compound; space group; system; method; remark; result
ordered Cs2PbCl2I1.5Br0.5; Amm2; -; BEEF-vdW; -; cell volume per atom 47 Å^3/atom
La3Mn2N5 (010); Immm; 5.6 Å film; DFT (PBEsol); not the ground state; "electronic DOS in a window of about ±0.2 eV centered on the Fermi energy 0.392 states/eV per atom; electron spin polarization in an energy window around EF -4.59 %; largest local spin magnetic moment μ_spin 2.508 Bohr magnetons"
ordered RhZn2Ge0.5Si0.5; P-6m2; -; TM; -; electronic DOS in a window of about ±0.4 eV centered on the Fermi energy 0.203 states/eV per atom
In6As5Sb; P-4m2; -; DFT (PBEsol); -; bulk elastic modulus 53 GPa
Co3Ga2Ge; Cmmm; -; HSE06 hybrid DFT; -; "electronic DOS in a window of about ±0.4 eV centered on the Fermi energy 0.260 states/eV per atom; electron spin polarization in an energy window around EF -9.01 %; largest local spin magnetic moment μ_spin 1.016 Bohr magnetons"
HCuTlSeO5; P2_1/m; substitutional Pb impurity at the Tl site (PbTl), 1 in 4; rVV10; "not the ground state; doubtful"; "total spin magnetic moment of the cell 3 Bohr magnetons; largest local spin magnetic moment μ_spin 0.575 Bohr magnetons"
Ge5Si2C9; Pm; neutral C vacancy (VC) (site 8 of 9), 32-atom cell; DFT (PBEsol); -; electronic DOS in a window of about ±0.4 eV centered on the Fermi energy 0.194 states/eV per atom
Sc3PtGa5; P-62m; -; HSEsol; -; computed energy band gap 0.0 eV
Mg3Cd2Zn2O7; Cm; neutral Cd on the Zn site (CdZn) (site 2 of 2), 42-atom cell; DFT-LDA; -; "computed maximum bandgap in the neighbourhood of the Fermi energy 0.826 eV; computed E_LUMO − E_HOMO 0.826 eV"
YAlSi; -; (110) film, about 7 Å thick (on the ordered crystal's own axes), with Cd for the outermost Al; DFT (PBEsol); -; electronic DOS in a window of about ±0.2 eV centered on the Fermi energy 0.572 states/eV per atom
La4Zn3Bi8; Fmm2; neutral interstitial O atom (O_i), 30-atom cell; DFT (PBEsol); -; largest displacement magnitude among host-lattice atoms 0.841 Å
FeBi2F8; C2/m; neutral F vacancy (VF) (2-fold site), 33-atom cell; HISS; -; "computed E_LUMO − E_HOMO 2.327 eV; total spin magnetic moment of the cell 11 Bohr magnetons; largest local spin magnetic moment μ_spin 3.575 Bohr magnetons"